Simulation summary

RbCsPtF6 (P312)
functional: DFT-r2SCAN
remark: doubtful
hole eff. mass (directional harmonic avg.): 7.600 mₑ

MgHgSi$_2$P$_4$ (I$\bar{4}$)
functional: DFT-r2SCAN
shear modulus (VRH average): 41.93 GPa
Young's modulus E in the Hill approximation: 107.7 GPa
elastic modulus C$_{11}$: 126.3 GPa
elastic modulus C$_{12}$: 60.29 GPa
elastic modulus C$_{13}$: 66.37 GPa

Al$_5$N$_2$P$_3$ (R3m)
functional: DFT-HSE06
remark: doubtful: it includes the strain energy of another functional's geometry
ΔH$_f$: -0.7 eV atom⁻¹

LiScC (F$\bar{4}$3m)
functional: DFT-PBEsol
elastic modulus C$_{44}$: 47.32 GPa
ν$_H$: 0.250
isotropic aggregate V$_P$: 8.335 km/s
polycrystalline transverse sound velocity: 4.814 km/s
θ$_D$ from elastic constants: 691.6 K

Sr$_2$Au (P$\bar{3}$m1)
functional: DFT-r2SCAN
V/N: 42 Å³/atom

Ga$_3$In$_2$As$_4$Sb (Imm2)
functional: DFT-PBEsol
ΔH$_f$: -0.2 eV atom⁻¹

In5As4Sb (R3m), at 2 GPa
functional: GAM
remark: without LO-TO splitting
highest Γ-point phonon frequency: 209 cm^-1

Zr$_7$Cr (Cmmm)
functional: DFT-PBEsol
V/N: 21 Å³/atom

HfFeCoGa (F$\bar{4}$3m)
functional: DFT (LDA)
DOS near E$_F$ (about ±0.2 eV): 0.196 states/eV per atom
mean Fermi velocity ⟨v$_F$⟩: 2.556 10⁵ m/s

Y$_2$Au$_2$SO$_3$ (Pm)
functional: OFR2
electron band mass: 0.73 mₑ

Sn5GeSi3C3 (P31m)
functional: optPBE-vdW
V/N: 21 Å³/atom

Sn$_2$GeSi$_9$ (P3m1)
functional: WC
DOS near E$_F$ (about ±0.4 eV): 0.129 states/eV per atom

Ti$_3$VC$_2$Ga$_2$ (P3m1)
functional: r²SCAN+rVV10
ΔH$_f$: -0.8 eV atom⁻¹

Gd$_3$GaO (P$\bar{4}$m2)
functional: DFT-r2SCAN
bulk modulus: 85 GPa

BClBrI (P2$_1$/m), at 2 GPa
functional: rVV10
remark: without LO-TO splitting
highest Γ-point phonon frequency: 842 cm^-1

VCuPd$_2$ (F222)
functional: DFT-PBEsol
V/N: 13 Å³/atom